First-principles data

r2SCAN+rVV10 gives the reaction C12H28NSi* → CH3* + C11H25NSi* at a full inhibitor layer of (dimethylamino)dimethyl(octyl)silane (bound by SiMe2(nOct)(NMe2) → SiC12H28N* + ½ H2; 1.1 per nm²) on bare TiN(100) (1.78 nm² cell) (remark: the saddle may be that of another motion) a q_Bader of the reacting Si atom at the transition state of 1.96 e, a q_Bader of the reacting C atom at the transition state of -0.39 e and a q_Bader of the reacting N atom at the transition state of -1.45 e. r2SCAN+rVV10 gives the reaction MoO2Cl2 → MoO2Cl* + Cl* on clean NiSi(010) (Pnma setting, b the shortest axis) (1.13 nm² cell) (remark: its electronic state is in doubt; the saddle may be that of another motion; the slab has a lower form) a q_Bader of the reacting Si atom at the transition state of 0.56 e, a q_Bader of the reacting Mo atom at the transition state of 2.05 e and a q_Bader of the reacting Cl atom at the transition state of -0.67 e. r2SCAN+rVV10 predicts that the reaction O-[C8H11O2Si]* + MoO2Cl2 → O-MoOCl2(O[C8H11O2Si])* at a full inhibitor layer of trimethoxy(phenyl)silane (bound by SiPh(OMe)3 + H* → SiC8H11O2* + CH4O; 1.8 per nm²) on amorphous Al2O3 with 7.2 OH per nm² (1.11 nm² cell) (remark: an unconfirmed saddle; one patch of a glass that a learned potential made; the slab has a lower form) has a q_Bader of the reacting Si atom at the transition state of 3.22 e and a q_Bader of the reacting Mo atom at the transition state of 2.55 e. r2SCAN+rVV10 gives the reaction C8H18O3P* + H2 → OctPO3H2 + H* at a full inhibitor layer of octylphosphonic acid (bound by OctPO3H2 + OH* → PC8H18O3* + H2O; 4.1 per nm²) on OH-terminated amorphous SiO2 (4.1 OH nm⁻²) (1.45 nm² cell) (remark: one patch of a glass that a learned potential made; the reference surface relaxed to a lower form; the slab has a lower form) a q_Bader of the reacting Si atom at the transition state of 3.34 e and a q_Bader of the reacting O atom at the transition state of -1.50 e.